Within r²SCAN, WB3P5 (R3m) is found to have a formation energy of -0.43 eV per atom.

Br6CuTi (P-1, no. 2) was studied in r2SCAN+rVV10, where its formation energy equals -0.92 eV per atom.

BaCaSn (Pnma, no. 62) was studied in GGA-PBE, where its formation energy equals -0.69 eV per atom.

Within rev-vdW-DF2, AuCl4Ga (C2/m, no. 12) is found to have a formation energy of -0.88 eV per atom.

Within r2SCAN+U, GdMoO6Sr2 (P21/c, no. 14) is found to have a formation energy of -3.03 eV per atom.

Within r²SCAN, CaNiSi3 (I4mm, no. 107) is found to have a formation energy of -0.49 eV per atom.

Within HSE, AgF6HgLu (P-6, no. 174) is found to have a formation energy of -2.62 eV per atom.

Within r²SCAN, As2PbSn (P3m1, no. 156) is found to have a formation energy of 0.00 eV per atom.

Within r2SCAN+U, K3Cr(O2)4 (potassium peroxochromate) (I-42m, no. 121) is found to have a formation energy of -1.30 eV per atom.

Cs3InPt3 (C2/m, no. 12) was studied in GGA-PBE, where its formation energy equals -0.02 eV per atom.

Cu2LiRbS3 (P42/mmc, no. 131) was studied in r²SCAN, where its formation energy equals -0.77 eV per atom.

Within GGA-PBE, KPdF3 (Pnma) is found to have a formation energy of -1.86 eV per atom.

ZnS2O7 (C2/c) was studied in r²SCAN, where its formation energy equals -1.43 eV per atom.

Cl7Cu4V (F-43m, no. 216) was studied in r2SCAN+U, where its formation energy equals -0.86 eV per atom.

BIr4La (P6/mmm, no. 191) (no spin) was studied in r²SCAN, where its formation energy equals -0.54 eV per atom.

Li3BiCuO5 (P-1) was studied in r²SCAN, where its formation energy equals -1.45 eV per atom.